Relaxed structures from a DFT study of Be on Al's site at the Sb core of the 30° Shockley partial in AlSb (F-43m)

They can include metastable forms and reference structures, such as a clean host or a free molecule. Learned potentials proposed many of the starting structures, and made any amorphous part.

The defect in the dipole's cell (Al287BeSb288), relaxed in r2SCAN:
576
Lattice="23.3494 -21.4254 1.0394 22.1577 21.4254 -0.9375 0 0 17.4789" pbc="T T T"
Sb 13.612 10.248 -0.401
Al 16.154 11.129 -0.264
Al 31.295 11.152 -0.332
Sb 18.728 6.681 -0.213
Sb 26.31 6.67 -0.179
Al 21.257 7.562 -0.178
Al 28.825 7.559 -0.238
Sb 21.231 10.238 -0.193
Sb 28.792 10.229 -0.244
Al 23.757 11.125 -0.189
Sb 16.184 13.812 -0.236
Sb 23.761 13.801 -0.15
Al 18.724 14.697 -0.16
Al 26.281 14.694 -0.188
Sb 23.869 3.105 -0.091
Al 18.793 4.007 -0.14
Al 26.384 3.997 -0.118
Sb 18.797 17.375 -0.066
Sb 26.331 17.367 -0.108
Al 16.552 0.446 0.043
Al 23.996 0.432 0.04
Al 21.337 18.28 -0.042
Sb 14.103 -0.504 0.122
Al 14.073 -3.193 0.288
Al 29.27 -3.119 0.254
Sb 31.912 -7.562 0.422
Sb 11.614 -4.189 0.365
Sb 34.465 -3.911 0.417
Al 11.678 -6.805 0.491
Al 34.444 -6.616 0.524
Sb 9.14 -7.625 0.633
Al 6.695 -3.172 0.714
Al 37.026 -3.068 0.909
Sb 6.705 -0.471 0.913
Al 4.265 0.478 1.036
Sb 44.903 -0.463 1.165
Al 42.404 0.447 1.234
Sb 4.617 3.137 1.316
Sb 37.196 -0.408 1.373
Al 7.19 3.998 1.387
Sb 7.243 6.682 1.493
Al 37.579 4.082 1.616
Sb 37.62 6.743 1.658
Al 9.793 7.544 1.7
Sb 12.439 3.065 1.823
Sb 35.073 3.255 1.812
Al 32.587 7.624 1.805
Sb 32.567 10.282 1.829
Al 12.344 11.169 1.76
Sb 14.91 6.679 1.867
Sb 30.094 6.68 1.938
Sb 17.43 10.245 1.934
Al 27.533 11.118 1.949
Sb 10.43 -0.688 1.951
Al 14.963 3.999 1.951
Al 30.159 4.004 2.006
Sb 22.525 6.671 2.016
Al 17.445 7.566 1.958
Al 25.046 7.557 2.006
Sb 25.014 10.23 1.993
Al 19.964 11.129 1.989
Sb 19.982 13.808 2.028
Sb 27.526 13.788 1.982
Al 22.511 14.698 2.044
Sb 32.742 -0.455 2.12
Sb 20.072 3.112 2.067
Sb 27.653 3.107 2.071
Al 22.594 3.997 2.081
Sb 22.575 17.376 2.135
Al 25.105 18.278 2.101
Sb 25.3 -0.46 2.22
Al 12.804 0.43 2.236
Al 20.227 0.442 2.243
Al 27.812 0.434 2.182
Sb 17.72 -0.453 2.288
Sb 20.403 -18.297 2.395
Al 22.925 -17.391 2.355
Sb 22.995 -14.715 2.442
Al 22.988 -6.689 2.449
Sb 22.925 -4.015 2.375
Al 17.853 -3.128 2.398
Al 25.447 -3.131 2.381
Al 17.973 -13.803 2.507
Al 25.524 -13.825 2.451
Sb 17.976 -11.133 2.534
Sb 25.548 -11.147 2.483
Al 28.081 -10.263 2.53
Al 20.493 -10.247 2.485
Sb 20.468 -7.574 2.466
Sb 28.073 -7.584 2.501
Al 15.412 -6.702 2.55
Sb 15.35 -4.031 2.483
Sb 30.564 -4.013 2.481
Al 33.091 -3.079 2.533
Al 30.606 -6.69 2.582
Al 10.42 -3.303 2.568
Al 35.055 0.717 2.625
Sb 33.167 -11.183 2.689
Al 12.931 -10.27 2.67
Sb 12.91 -7.609 2.696
Sb 35.716 -7.557 2.74
Al 7.882 -6.748 2.83
Sb 7.894 -4.087 2.891
Al 38.266 -6.703 2.978
Al 8.175 0.438 2.978
Sb 38.327 -4.022 3.07
Al 40.89 -3.145 3.166
Sb 3.089 -0.463 3.23
Al 0.598 0.455 3.299
Sb 41.153 -0.474 3.4
Al 38.655 0.401 3.511
Sb 8.505 3.069 3.559
Sb 38.803 3.102 3.753
Al 11.079 3.904 3.94
Sb 11.076 6.611 3.915
Al 36.365 7.618 3.862
Al 33.87 4.18 4.006
Sb 33.829 6.818 3.998
Al 13.609 7.55 4.028
Sb 13.612 10.247 3.971
Al 31.311 11.144 4.035
Al 28.833 7.569 4.128
Sb 28.798 10.24 4.124
Al 16.151 11.135 4.107
Sb 16.175 13.82 4.139
Sb 16.252 3.109 4.177
Sb 31.426 3.106 4.178
Al 18.786 3.997 4.234
Al 26.385 3.997 4.249
Sb 18.722 6.674 4.159
Sb 26.318 6.672 4.188
Al 21.253 7.559 4.194
Sb 21.231 10.237 4.176
Al 23.758 11.126 4.181
Sb 23.77 13.804 4.218
Al 18.716 14.698 4.215
Al 26.295 14.697 4.183
Al 31.521 0.41 4.33
Sb 23.873 3.107 4.275
Sb 18.779 17.377 4.316
Sb 26.351 17.377 4.265
Al 21.318 18.279 4.332
Sb 21.53 -0.455 4.416
Sb 29.019 -0.462 4.412
Al 16.395 0.442 4.442
Al 24.035 0.436 4.396
Sb 24.17 -18.291 4.535
Al 26.71 -17.389 4.547
Al 21.65 -3.128 4.55
Al 19.147 -17.398 4.595
Sb 26.785 -14.712 4.64
Al 21.734 -13.822 4.634
Sb 24.257 -7.58 4.644
Sb 19.138 -4.018 4.58
Sb 26.728 -4.024 4.589
Al 29.255 -3.125 4.631
Sb 13.868 -0.474 4.554
Sb 19.215 -14.719 4.676
Al 29.327 -13.83 4.707
Sb 21.75 -11.144 4.668
Sb 29.362 -11.145 4.728
Al 16.717 -10.252 4.731
Al 24.276 -10.256 4.664
Sb 16.693 -7.584 4.718
Al 19.204 -6.691 4.653
Al 26.787 -6.699 4.671
Al 14.089 -3.146 4.669
Sb 14.209 -11.152 4.824
Al 31.902 -10.255 4.849
Sb 31.917 -7.559 4.791
Sb 34.485 -3.908 4.781
Al 11.628 -6.69 4.874
Al 34.452 -6.615 4.89
Sb 11.581 -3.998 4.875
Sb 9.13 -7.616 5.006
Al 6.724 -3.161 5.122
Sb 6.986 -0.476 5.231
Al 35.114 0.716 5.239
Al 37.068 -3.101 5.259
Al 4.459 0.449 5.37
Sb 44.826 -0.463 5.559
Al 42.327 0.449 5.641
Sb 37.431 -0.475 5.721
Sb 4.644 3.124 5.676
Al 7.204 3.996 5.738
Sb 7.252 6.68 5.851
Al 37.605 4.087 5.955
Sb 37.627 6.748 6.029
Sb 35.116 3.233 6.137
Al 9.798 7.545 6.063
Al 12.345 11.172 6.13
Sb 12.398 3.042 6.218
Sb 14.898 6.661 6.242
Al 32.58 7.632 6.209
Sb 32.565 10.288 6.215
Al 14.942 3.975 6.33
Al 30.148 4.009 6.343
Sb 30.088 6.684 6.308
Al 17.436 7.556 6.328
Sb 17.427 10.237 6.301
Al 27.533 11.111 6.321
Sb 20.08 3.113 6.435
Sb 27.644 3.107 6.441
Sb 22.528 6.671 6.384
Al 25.049 7.555 6.372
Sb 25.013 10.228 6.363
Al 19.962 11.123 6.358
Sb 19.984 13.802 6.393
Sb 27.519 13.781 6.36
Al 22.514 14.696 6.41
Sb 32.96 -0.394 6.474
Al 22.6 3.997 6.45
Sb 22.576 17.374 6.497
Al 25.103 18.283 6.467
Sb 17.754 -0.458 6.592
Sb 25.268 -0.463 6.611
Al 20.253 0.443 6.576
Al 27.768 0.434 6.583
Al 22.913 -17.39 6.728
Sb 20.387 -18.296 6.769
Sb 22.99 -14.713 6.813
Al 25.518 -13.817 6.823
Sb 20.465 -7.573 6.843
Al 22.985 -6.691 6.823
Sb 15.372 -4.038 6.84
Sb 22.917 -4.017 6.752
Sb 30.59 -3.99 6.845
Al 17.871 -3.13 6.758
Al 25.439 -3.134 6.755
Al 12.664 0.419 6.803
Al 17.978 -13.8 6.875
Sb 17.977 -11.13 6.91
Sb 25.549 -11.139 6.852
Al 28.084 -10.255 6.902
Al 20.493 -10.246 6.858
Sb 28.083 -7.573 6.87
Al 15.423 -6.71 6.905
Al 30.618 -6.674 6.949
Al 33.122 -3.044 6.89
Al 12.935 -10.286 7.013
Sb 12.921 -7.627 7.007
Sb 33.169 -11.183 7.057
Sb 35.713 -7.555 7.113
Al 7.875 -6.766 7.219
Al 10.381 -3.287 7.194
Sb 7.867 -4.107 7.308
Al 38.26 -6.699 7.36
Sb 38.31 -4.016 7.469
Al 40.871 -3.135 7.549
Sb 3.133 -0.455 7.526
Al 0.635 0.457 7.615
Al 8.008 0.478 7.552
Sb 10.373 -0.671 7.817
Sb 41.06 -0.457 7.823
Al 38.553 0.474 7.969
Sb 8.466 3.108 7.951
Sb 38.786 3.149 8.136
Al 36.361 7.625 8.232
Al 11.058 3.921 8.327
Sb 11.066 6.622 8.289
Sb 13.612 10.248 8.339
Al 33.869 4.059 8.35
Sb 33.853 6.73 8.357
Al 13.604 7.553 8.399
Al 31.296 11.145 8.411
Sb 16.273 3.11 8.545
Sb 31.392 3.134 8.536
Sb 18.729 6.683 8.527
Al 28.825 7.557 8.502
Sb 21.231 10.238 8.547
Sb 28.792 10.228 8.498
Al 16.154 11.129 8.476
Sb 16.185 13.812 8.504
Al 31.606 0.471 8.617
Sb 23.869 3.105 8.649
Al 18.796 4.009 8.601
Al 26.384 3.997 8.622
Sb 26.31 6.669 8.561
Al 21.258 7.563 8.562
Al 23.756 11.124 8.552
Sb 23.759 13.8 8.591
Al 18.725 14.697 8.58
Al 26.281 14.689 8.559
Sb 26.309 17.364 8.642
Sb 29.097 -0.452 8.746
Sb 18.799 17.375 8.675
Al 21.341 18.28 8.701
Sb 21.484 -0.454 8.799
Al 23.996 0.432 8.78
Al 16.566 0.451 8.788
Sb 24.179 -18.291 8.895
Al 26.718 -17.391 8.904
Al 21.636 -3.126 8.925
Sb 14.112 -0.493 8.878
Al 19.147 -17.392 8.973
Sb 19.215 -14.714 9.048
Sb 26.788 -14.714 9
Al 21.734 -13.82 9.007
Sb 21.755 -11.143 9.037
Al 24.28 -10.254 9.035
Sb 24.265 -7.577 9.013
Al 19.19 -6.688 9.026
Al 26.794 -6.693 9.039
Sb 19.121 -4.013 8.962
Sb 26.739 -4.016 8.955
Al 14.135 -3.177 9.045
Al 29.269 -3.119 8.993
Al 29.332 -13.839 9.071
Sb 29.362 -11.152 9.096
Al 16.705 -10.25 9.103
Sb 16.675 -7.579 9.097
Sb 14.187 -11.13 9.205
Al 31.901 -10.259 9.217
Sb 31.912 -7.562 9.161
Al 11.689 -6.861 9.247
Sb 34.465 -3.911 9.156
Al 34.445 -6.616 9.263
Sb 11.704 -4.233 9.268
Sb 9.138 -7.628 9.384
Al 6.659 -3.156 9.515
Al 37.026 -3.068 9.648
Sb 6.705 -0.461 9.669
Al 4.258 0.481 9.783
Sb 44.905 -0.463 9.905
Al 42.405 0.447 9.974
Sb 37.196 -0.408 10.111
Sb 4.613 3.139 10.057
Al 7.184 4.006 10.133
Sb 7.24 6.687 10.234
Al 37.579 4.081 10.355
Sb 37.621 6.743 10.398
Al 9.792 7.544 10.442
Al 32.587 7.626 10.546
Al 12.344 11.169 10.5
Sb 12.438 3.067 10.567
Sb 35.074 3.255 10.551
Sb 14.91 6.679 10.607
Sb 32.568 10.285 10.574
Sb 10.438 -0.692 10.746
Al 14.964 4 10.693
Al 30.16 4.005 10.745
Sb 30.095 6.681 10.68
Al 17.445 7.566 10.699
Al 25.047 7.558 10.746
Sb 17.43 10.246 10.674
Sb 25.015 10.231 10.734
Al 19.964 11.129 10.73
Al 27.534 11.119 10.691
Sb 27.528 13.789 10.727
Sb 20.073 3.113 10.809
Sb 27.653 3.107 10.811
Al 22.595 3.998 10.822
Sb 22.525 6.672 10.756
Sb 19.982 13.808 10.768
Al 22.512 14.698 10.787
Sb 32.742 -0.455 10.859
Al 27.812 0.434 10.921
Sb 22.575 17.375 10.882
Al 25.107 18.277 10.863
Sb 17.724 -0.452 11.034
Sb 25.301 -0.459 10.96
Al 12.816 0.438 11.001
Al 20.23 0.442 10.984
Sb 20.404 -18.298 11.134
Al 22.925 -17.391 11.095
Sb 22.925 -4.015 11.115
Al 25.448 -3.131 11.12
Sb 22.995 -14.715 11.181
Al 17.973 -13.803 11.246
Al 25.524 -13.825 11.191
Sb 25.548 -11.147 11.222
Al 20.493 -10.248 11.224
Sb 20.469 -7.574 11.206
Sb 28.073 -7.584 11.24
Al 22.989 -6.689 11.189
Sb 30.564 -4.013 11.22
Al 17.856 -3.127 11.15
Sb 17.977 -11.133 11.275
Al 28.082 -10.264 11.27
Al 15.409 -6.701 11.292
Al 30.606 -6.69 11.321
Sb 15.353 -4.027 11.258
Al 33.091 -3.079 11.272
Sb 33.167 -11.182 11.429
Al 12.931 -10.267 11.423
Al 10.433 -3.302 11.431
Al 35.055 0.717 11.363
Sb 12.907 -7.605 11.472
Sb 35.716 -7.557 11.48
Al 7.884 -6.748 11.589
Al 38.266 -6.703 11.718
Sb 7.898 -4.087 11.651
Al 8.168 0.444 11.748
Sb 38.327 -4.022 11.81
Al 40.89 -3.145 11.905
Sb 3.087 -0.463 11.977
Al 0.596 0.455 12.04
Sb 41.153 -0.474 12.139
Al 38.655 0.4 12.249
Sb 8.504 3.075 12.301
Sb 38.804 3.101 12.492
Al 36.366 7.616 12.602
Al 11.08 3.903 12.69
Al 33.87 4.18 12.746
Sb 11.075 6.61 12.656
Sb 33.829 6.818 12.737
Sb 13.612 10.246 12.71
Al 13.608 7.549 12.769
Al 16.151 11.134 12.847
Al 31.312 11.157 12.778
Sb 16.251 3.107 12.918
Sb 31.427 3.106 12.918
Sb 18.722 6.674 12.899
Sb 26.32 6.674 12.928
Al 21.253 7.56 12.934
Al 28.834 7.574 12.869
Sb 21.232 10.237 12.916
Sb 28.801 10.245 12.866
Al 23.759 11.128 12.923
Sb 16.174 13.82 12.878
Al 26.297 14.701 12.931
Sb 23.874 3.108 13.015
Al 18.784 3.997 12.975
Al 26.386 3.999 12.989
Sb 23.773 13.805 12.959
Al 18.715 14.698 12.955
Sb 26.375 17.379 13.016
Al 24.037 0.437 13.136
Al 31.521 0.41 13.069
Sb 18.777 17.376 13.056
Al 21.315 18.278 13.075
Sb 21.533 -0.455 13.156
Sb 29.02 -0.462 13.151
Al 16.391 0.44 13.186
Sb 24.17 -18.291 13.276
Al 19.147 -17.398 13.334
Al 26.709 -17.389 13.291
Sb 19.143 -4.019 13.326
Sb 26.729 -4.024 13.328
Al 21.653 -3.127 13.291
Sb 13.869 -0.48 13.309
Sb 19.216 -14.719 13.415
Sb 26.784 -14.712 13.38
Al 21.734 -13.822 13.374
Sb 21.751 -11.144 13.407
Al 24.276 -10.257 13.404
Sb 24.258 -7.58 13.383
Al 19.202 -6.691 13.393
Al 26.788 -6.699 13.411
Al 14.024 -3.162 13.428
Al 29.255 -3.125 13.37
Al 29.326 -13.83 13.451
Sb 29.361 -11.145 13.469
Al 16.717 -10.25 13.47
Sb 16.692 -7.582 13.461
Sb 31.917 -7.559 13.53
Sb 34.484 -3.908 13.52
Sb 14.212 -11.155 13.569
Al 31.902 -10.255 13.589
Al 11.616 -6.618 13.635
Al 34.452 -6.615 13.63
Sb 9.137 -7.605 13.761
Sb 11.508 -3.932 13.785
Al 6.763 -3.176 13.92
Al 37.067 -3.101 13.998
Sb 6.982 -0.482 13.986
Al 35.114 0.716 13.978
Al 4.461 0.448 14.115
Sb 44.823 -0.463 14.3
Al 42.325 0.45 14.38
Sb 4.646 3.123 14.418
Sb 37.431 -0.475 14.46
Al 7.208 3.989 14.489
Sb 7.253 6.676 14.594
Al 37.605 4.084 14.694
Sb 37.629 6.745 14.768
Al 9.798 7.545 14.804
Sb 35.116 3.232 14.876
Al 32.58 7.634 14.948
Al 12.344 11.172 14.869
Sb 12.391 3.021 14.959
Sb 14.895 6.654 14.981
Sb 30.088 6.685 15.048
Sb 17.425 10.234 15.04
Sb 32.566 10.29 14.954
Al 14.931 3.966 15.07
Al 30.149 4.01 15.083
Sb 22.53 6.674 15.123
Al 17.433 7.552 15.068
Al 25.052 7.561 15.112
Sb 25.02 10.235 15.102
Al 19.96 11.121 15.097
Al 27.54 11.128 15.061
Sb 19.983 13.801 15.133
Sb 27.539 13.798 15.101
Al 22.512 14.695 15.149
Sb 32.96 -0.394 15.214
Sb 20.08 3.114 15.174
Sb 27.644 3.107 15.18
Al 22.601 3.999 15.189
Sb 22.577 17.373 15.236
Al 25.107 18.279 15.205
Sb 17.754 -0.458 15.332
Al 20.252 0.443 15.316
Al 27.769 0.434 15.322
Sb 25.269 -0.463 15.351
Sb 20.387 -18.296 15.509
Al 22.912 -17.39 15.469
Sb 22.921 -4.017 15.492
Al 17.861 -3.132 15.497
Al 25.442 -3.133 15.494
Al 12.602 0.382 15.546
Sb 22.989 -14.713 15.553
Al 17.979 -13.8 15.613
Al 25.518 -13.817 15.563
Sb 17.977 -11.13 15.649
Sb 25.549 -11.139 15.592
Al 28.084 -10.255 15.643
Al 20.494 -10.247 15.597
Sb 20.466 -7.574 15.582
Sb 28.083 -7.573 15.61
Al 15.412 -6.703 15.644
Al 22.986 -6.691 15.563
Sb 15.363 -4.033 15.578
Sb 30.59 -3.99 15.584
Al 33.122 -3.044 15.629
Al 12.932 -10.276 15.75
Sb 12.912 -7.62 15.744
Al 30.618 -6.674 15.689
Sb 33.168 -11.183 15.797
Sb 35.712 -7.555 15.853
Al 7.885 -6.698 15.961
Sb 8.044 -4.051 16.048
Be 10.373 -3.273 15.958
Al 38.259 -6.699 16.1
Sb 38.308 -4.016 16.208
Al 40.868 -3.135 16.289
Sb 3.128 -0.458 16.264
Al 8.066 0.445 16.294
Al 0.633 0.457 16.354
Sb 10.362 -0.839 16.494
Sb 41.059 -0.457 16.562
Al 38.552 0.474 16.709
Sb 8.477 3.088 16.692
Sb 38.786 3.149 16.877
Sb 11.068 6.622 17.028
Al 36.362 7.623 16.969
Al 11.059 3.92 17.062
Al 33.869 4.059 17.09
Sb 33.854 6.729 17.095
Al 13.604 7.552 17.137
Sb 16.27 3.107 17.282
Sb 31.392 3.133 17.276
Al 31.606 0.471 17.357
Sb 21.485 -0.454 17.538
Sb 29.097 -0.452 17.486
Sb 24.179 -18.291 17.635
Al 26.719 -17.392 17.644
Al 19.146 -17.392 17.713
Sb 26.789 -14.714 17.74
Al 21.734 -13.82 17.747
Sb 19.123 -4.014 17.695
Sb 26.74 -4.016 17.695
Al 21.638 -3.126 17.662
Sb 19.214 -14.714 17.788
Al 29.333 -13.84 17.811
Sb 29.362 -11.153 17.836
Sb 21.755 -11.143 17.777
Al 24.279 -10.254 17.775
Al 16.705 -10.249 17.841
Sb 16.674 -7.579 17.831
Sb 24.265 -7.577 17.752
Al 19.188 -6.688 17.764
Al 26.794 -6.692 17.779
Sb 14.188 -11.133 17.936
Al 31.901 -10.259 17.957
